BH<sub>2</sub> adsorbed on the (211) surface of rhodium precovered with 1.7 hfac per nm², 1.78 nm² cell, hfac: hexafluoroacetylacetonate by RPBE//rev-vdW-DF2 (remark: the same calculation in rev-vdW-DF2 missed its lab check on clean surfaces; the layer has a lower arrangement that the search missed; the search may have missed a lower arrangement of the layer) => energy of formation from BH<sub>3</sub>(g) and H<sub>2</sub>(g) -1.82 eV
OC(O)CCO/Ir(100) by r2SCAN+rVV10//rev-vdW-DF2 (remark: the same calculation in rev-vdW-DF2 missed its lab check) => formation energy E<sub>f</sub> with respect to gaseous H<sub>2</sub>O, CH<sub>4</sub> and H<sub>2</sub> 4.96 eV
interstitial C near the interface of nitrided SiO2 on 4H-SiC(11-20), 0.9 Å into the 4H-SiC from interface 2, bonded to 1 C + 2 Si at charge +2, bonded to 4 Si at charge -2, Fermi level at the VBM of 4H-SiC, against graphite by HSE06 (remark: one site in one model; its depth differs with its charge; not checked against measurements) => defect formation energy in charge state +2 4.00 eV